InYS2 [R-3m, rhombohedral], same cell size and shape as ScInS2
functional: GGA-PBEsol
remark: doubtful: the gap is so narrow that the bands may be crossed or inverted
calculated direct band gap: 0.791 eV